DFT results

According to DFT (r2SCAN), In3Al2P4Sb in R3m (+4.5% biaxial strain in the (0001) plane, other dimensions held) has a lowest Γ-point phonon frequency excluding acoustic modes (imaginary reported as negative) of 35.39 cm-1.
According to PET-OMat-S (machine-learned potential), titanium zinc antimonide (TiZnSb) in P4/nmm has a GH of 28.52 GPa, a polycrystalline Young's modulus (Hill) of 75.91 GPa, an elastic constant C11 of 105.9 GPa, an elastic constant C12 of 67.70 GPa, an elastic constant C13 of 57.87 GPa and an elastic constant C33 of 97.31 GPa.
At the DFT (r2SCAN) level, intermetallic W3V in Fm-3m shows a density of states within about 0.2 eV of the Fermi energy of 0.393 states/eV per atom, an average electron speed at the Fermi level of 7.507 10⁵ m/s, a free-carrier plasma energy averaged over all directions of 6.883 eV and a direction-averaged ρλ of 9.274 10⁻¹⁶ Ω m².
According to rVV10, TaMo3Se7Te in P3m1 (at p = 3 GPa) has a density of states within about 0.4 eV of the Fermi energy of 0.257 states/eV per atom.
At the DFT (r2SCAN) level, AcZn2VN4 in I-42m (+1% uniaxial strain along [001]) shows a mean strain normal to the load axis of -0.294 %.
According to DFT-PBEsol, cesium lead iodide (Cs2PbI4) in C2/m has a harmonic mean of the directional hole effective masses of 1.434 m_e, a GH of 7.11 GPa, a polycrystalline Young's modulus (Hill) of 18.17 GPa, a ν (Hill average) of 0.278 and a polycrystalline P-wave velocity of 2.140 km s⁻¹.
According to DFT (r2SCAN), intermetallic Cu2In in C2/c ((010) plane strained biaxially by +1.2%) has a volume of 15 Å^3/atom.
According to DFT (r2SCAN), C11b Ti2Pd has an elastic Debye temperature θD of 404.3 K.